Simulation summary

Compound & Space group & Functional & Density of states within about 0.2 eV of the Fermi level [states/eV per atom] \\
\hline
PdGeSi & P4/nmm & DFT (PBEsol) & 0.324 \\